defect chalcopyrite Ga₂CdSe₄, +0.75% isotropic strain within the (110) plane
functional: r2SCAN meta-GGA
hole mass (harmonic mean over directions): 0.392 m_e
energy relative to the unstrained cell: 0.567 meV/atom
mean in-plane stress, positive in tension: 0.567 GPa

trigonal GeBi₂Sb₂Te₇ in P3̄m1
functional: HSE06 hybrid DFT
remark: doubtful: the step to a band edge, which was taken from another method's bands, may not hold here
calculated band gap: 0.54 eV